## HF adsorbed on bare Ru(0001), coverage 0.99 per nm², intact
vdW-DF2 results
remark: the same calculation in r2SCAN+rVV10 missed its lab check
adsorption energy, defined as E(adsorbate/surface) − E(surface) − E(free adsorbate): -0.17 eV

## InGaZnO4 [P2/m], Li on Zn's site next to N on O's site, Ga and Zn ordered in rows, charge -1, spin 1/2, on the O site with 2 Ga and 2 Zn at a mean 2.03 Å, about Cs symmetry
r²SCAN on HSE06 geometries results
net spin magnetization summed over all Ga sites: -0.02 electrons
net spin magnetization summed over all In sites: 0.00 electrons
net spin magnetization summed over all Li sites: 0.01 electrons
net spin magnetization summed over all N sites: 0.86 electrons
net spin magnetization summed over all O sites: 0.14 electrons
net spin magnetization summed over all Zn sites: 0.01 electrons

## gas-phase reaction Cu(hfac)(cod) → Cu(cod) + hfac, cod: 1,5-cyclooctadiene, hfac: hexafluoroacetylacetonate
a collision-limit estimate on ωB97M(2)//PBE0-D3(BJ) with Lindemann falloff results
remark: not checked against measurements
log10 of an upper bound on the rate constant in s⁻¹ at 300 °C, in 100 Pa of N2: -25.4

## one Li atom on free-standing monolayer 1T-HfS2 with two S vacancies, one in each face and as close as they can be, where it lands
r²SCAN+rVV10 results
remark: this method missed its lab check
vertical distance from the sheet midplane: 2.69 angstrom

## CCF/Ir(111)
rev-vdW-DF2 results
remark: this method missed its lab check
formation energy w.r.t. CH4(g) + HF(g) + H2(g): 3.47 eV

## Al1 N1, W incorporated on the Al sublattice, charge +1, 2 unpaired electrons
r²SCAN + T-matrix results
remark: not checked against measurements; the defect's scattering is probably a little low; a weak resonance can come from the cell's size; leaves out scattering by the defect's spin or reorientation
resonance frequency for phonon scattering: 2.3 THz

## vacuum-separated HfO2 (001) slab containing 6 cation planes and constructed from the non-centrosymmetric orthorhombic structure (space group Pca2_1), polar axis c, with 1 HCl taken up on each face per 26 Å² cell, faces named by its polarization as cut
r²SCAN+rVV10 results
remark: not checked against measurements; the film left that phase as it relaxed, and what it became depends on the search
ECN of cation layer 1 from the P+ surface: 6.1
ECN of cation layer 2 from the P+ surface: 6.6
ECN of cation layer 3 from the P+ surface: 6.7
ECN of cation layer 4 from the P+ surface: 6.7
ECN of cation layer 5 from the P+ surface: 6.7
ECN of cation layer 6 from the P+ surface: 5.5

## gaseous MeSH, name: methanethiol
ωB97X-D3(BJ) results
distance between bonded carbon and hydrogen atoms: 1.090 angstrom
d(C–S): 1.809 angstrom
distance between bonded sulfur and hydrogen atoms: 1.338 angstrom

## the reaction CH3N(CH3)CH2C(CH3)O* → CH3N(CH3)CH2C(CH2)O* + H* on Ni-terminated δ-Ni2Si(100) (axes b < a < c)
harmonic transition-state theory on RPBE//rev-vdW-DF2 results
log10(k1/s⁻¹), forward step, T = 200 °C: 5.8
log10(k1/s⁻¹), forward step, T = 300 °C: 6.9
log10(k1/s⁻¹), forward step, T = 400 °C: 7.6
log10 kb (s⁻¹ per site, unit coverages) at 300 °C: 7.5
log10 of the reactive sticking coefficient at 300 °C: -9.1

## the reaction SiBr3CH3* → SiBr2CH3* + Br* on W(110)
RPBE//rev-vdW-DF2 results
remark: the reactant is unbound in this method, so this means little
activation barrier relative to the adsorbed reactant: 0.11 eV

## gas-phase ion-pair formation e⁻ + HMe-amd → Me-amd⁺ (rearranged) + H⁻ + e⁻, parent molecule: N,N'-dimethylacetamidine
ωB97M-V//ωB97X-D3(BJ) results
remark: not checked against measurements
0 K thermochemical limit for the reaction: 11.45 eV

## YAG (Y3Al5O12) [Ia-3d, #230], interstitial Ru, with the pure elements as reservoirs
HSE06 hybrid DFT results
remark: a lower state may be missing; a hybrid suits this metal reservoir poorly; not checked against measurements
charge-state 0 formation energy (EF at the VB maximum): 7.67 eV

## the gas-phase dissociative ionization e⁻ + WF2(NH2) → WF(NH2)⁺ + F + 2 e⁻
r²SCAN-D4//ωB97X-D3(BJ) results
remark: not checked against measurements; a ground state's spin is unsure
0 K thermochemical limit for the reaction: 13.19 eV

## indium zinc oxide (amorphous, 1 In per 2 Zn), O atom (neighbours Zn at 1.93 Å (which has 3 O), Zn at 2.02 Å (4 O), In at 2.17 Å (6 O), In at 2.31 Å (6 O); 2.81 Å from the defect) at an O vacancy (charge +1; the missing O was bonded to 4 Zn; nearest metals Zn at 1.9 Å, Zn at 1.9 Å, Zn at 2.0 Å, Zn at 2.4 Å and Zn at 3.4 Å)
LAK on r²SCAN geometries results
remark: not checked against measurements; a learned potential made the glass; it may ionize in a larger cell; this form is never the stable one in HSE06
A_iso(¹⁷O): -43.4 MHz
¹⁷O hyperfine tensor eigenvalue closest to zero: -36.0 MHz
¹⁷O hyperfine tensor eigenvalue of second-largest magnitude: -36.3 MHz
largest-magnitude principal value of the ¹⁷O hyperfine tensor: -58.0 MHz

## otherwise H-covered AlN(0001)-2×2 with N adatoms, reaction Cl* → Cl(g) (desorption of a radical) at a surface Al atom, 1.00 nm² cell
HSE06-D3(BJ)//r²SCAN+rVV10 results
remark: not checked against measurements
desorption energy: 5.73 eV

## amorphous In-Ga-Zn oxide (In:Ga:Zn = 1:1:4), random O atom, defect-free
r²SCAN with a full core hole results
remark: such values missed their lab check; a learned potential made the glass
site-averaged O K-edge XANES onset energy (32 sites, 0.25 Mb cross-section criterion, 1 eV broadening, energy scale aligned with the measured ZnO peak): 532.11 eV
onset energy E_onset of the O K absorption edge at 0.25 Mb (smallest of 32 site values, 1 eV broadening, calibrated against the measured ZnO peak): 531.26 eV
upper end of the range of oxygen K-edge onsets across 32 sites (defined at 0.25 Mb, 1 eV spectral broadening, energy axis calibrated with the measured ZnO peak): 532.98 eV
1σ scatter of the O K-edge XAS onset over 32 sites: 0.44 eV
photon energy at which the O K-edge cross-section first reaches 0.25 Mb, averaged over the 6 sites bonded to 1 Ga and 2 Zn (1 eV broadening, calibrated to the measured ZnO peak): 532.09 eV
photon energy at which the O K-edge cross-section first reaches 0.25 Mb, averaged over the 4 sites bonded to 1 Ga and 3 Zn (1 eV broadening, calibrated to the measured ZnO peak): 532.53 eV